First-principles data

Crystal  Space group  Method  ρ(300 K) [μΩ·cm]
ZnAl2B6  P6/mmm  r2SCAN meta-GGA  3.9
HfNb3CN3  No. 221  DFT (PBEsol)  33.9
Mo4Ir3Pt  No. 42  r2SCAN meta-GGA  12.1
TiPtRu2  No. 123  r2SCAN meta-GGA  20.0